With HSE06, we obtain for substitutional Ta in diamond cubic silicon (charge 0, spin 1/2, about D2d symmetry, nucleus: Si with 4 Si at 2.36 Å, 6.66 Å from the atom with the most spin, mean of 8 alike) (remark: the isotropic part lacks core polarization) a ²⁹Si HFC A_xx (principal value of smallest magnitude) of -1.16 MHz, a ²⁹Si principal hyperfine coupling constant (intermediate in magnitude) of -1.22 MHz and a largest-magnitude principal component of A(²⁹Si) of -1.35 MHz.